First-principles data

Q: What does r2SCAN+rVV10 give for MgZnGe<sub>2</sub>As<sub>4</sub> in #82?
A: The magnetization M is 0.00 Bohr magnetons per atom.

Task: estimate the HSE06 result for antifluorite Mg2Ge in Fm-3m.
Answer: highest principal lattice thermal conductivity at 300 K from the Peierls–Boltzmann equation with the HSE06 hybrid functional 9.50 W/(m·K)

Q: What does r2SCAN+rVV10 give for In<sub>3</sub>AsS<sub>6</sub> in #2?
A: The magnetization M is 0.00 Bohr magnetons per atom.

Q: What does strained cells' stresses (r2SCAN) give for orthorhombic lithium indium sulfide?
A: The P-wave modulus (AMSET input) is 63 GPa.

Task: estimate the a switching path (energies and Berry phases in r2SCAN) result for MgZn<sub>4</sub>S<sub>5</sub> in #156.
Answer: intrinsic coercive field 48.0 MV/cm

Q: What does r2SCAN give for Cs<sub>4</sub>IrO<sub>5</sub> in #79?
A: The largest atom-resolved magnetic moment is 1.02 Bohr magnetons, the spontaneous magnetization is 0.00 T and the energetic preference for ferromagnetism over the lowest-lying alternative ordering is -3 meV per magnetic atom.

Task: estimate the DD-RSH-CAM with spin-orbit coupling result for ScSbS<sub>3</sub> in #62.
Answer: calculated DD-RSH-CAM E<sub>g</sub>(min. direct) − E<sub>g</sub>(fundamental) 0.08 eV

Q: What does r2SCAN give for TiZnAl<sub>2</sub> in #123?
A: The bulk resistivity at room temperature is 6.7 uOhm cm.